SiClF₂ adsorbed on the Si/Ti termination of Ti₅Si₃(0001)
functional: rev-vdW-DF2
remark: the program warned about an electronic state
shortest Si–Ti bond length between adsorbate and surface: 2.65 Å
shortest F–Ti bond length between adsorbate and surface: 2.29 Å
shortest Cl–Ti bond length between adsorbate and surface: 2.61 Å
longest intra-adsorbate F-Si bond length: 1.68 Å
intramolecular Si–Cl bond length of the adsorbed species: 2.17 Å

SiI₃ adsorbed on C49 TiSi₂(021) with Si termination (a < c < b setting)
functional: rev-vdW-DF2
remark: the surface itself rearranges; an adsorbate has partly split; some starts fell apart, so it may be short-lived
shortest Si–Ti bond length between adsorbate and surface: 2.61 Å